DFT results

## cubic rhodium (Fm-3m, #225), free-standing 1.76 nm thick (111) film, 8 layers of atoms, upper face decorated with ordered nitrogen adatoms at an areal density of 8 nm⁻²
PBEsol on rescaled r2SCAN geometries results
remark: this method missed its lab check on elements' work functions
electron work function W, mean of the top and bottom sides: 5.65 eV